According to PET-MAD-S 1.6 (machine-learned potential), Cd2Hg2S3Se [No. 25] has a G_Hill of 13.25 GPa, a VRH-averaged elastic modulus E of 36.75 GPa, a ν_H of 0.387, a polycrystalline longitudinal elastic wave velocity v_l of 3.390 km s⁻¹, an isotropic aggregate V_S of 1.456 km s⁻¹ and a Debye temperature derived from elastic moduli of 164.1 K. According to DFT (PBEsol), Sr3STe2 [No. 164] has a G_Hill of 24.96 GPa, a VRH-averaged elastic modulus E of 62.08 GPa, an elastic stiffness constant C11 of 70.55 GPa, an elastic stiffness constant C12 of 21.78 GPa and an elastic stiffness constant C13 of 28.56 GPa.